Computed values

* AuAgY [Cmcm]: r²SCAN Y 4d projected DOS at the Fermi level (states/eV per Y atom) 0.60, Ag 4d projected DOS at the Fermi level (states/eV per Ag atom) 0.022, Au 5d projected DOS at the Fermi level (states/eV per Au atom) 0.033
* Ga11Co4Mn9 [Cm]: r²SCAN Mn 3d projected DOS at the Fermi level (states/eV per Mn atom) 0.57, Co 3d projected DOS at the Fermi level (states/eV per Co atom) 0.69, Ga 4s projected DOS at the Fermi level (states/eV per Ga atom) 0.042, Ga 4p projected DOS at the Fermi level (states/eV per Ga atom) 0.22
* YRu2B2 [I4/mmm]: r²SCAN Y 4d projected DOS at the Fermi level (states/eV per Y atom) 0.45, Ru 4d projected DOS at the Fermi level (states/eV per Ru atom) 0.43, B 2p projected DOS at the Fermi level (states/eV per B atom) 0.19
* EuZnSb2 [P4/nmm]: r2SCAN+rVV10 Eu 5d projected DOS at the Fermi level (states/eV per Eu atom) 0.10, Eu 4f projected DOS at the Fermi level (states/eV per Eu atom) 0.90, Zn 3d projected DOS at the Fermi level (states/eV per Zn atom) 0.003, Sb 5s projected DOS at the Fermi level (states/eV per Sb atom) 0.011, Sb 5p projected DOS at the Fermi level (states/eV per Sb atom) 0.13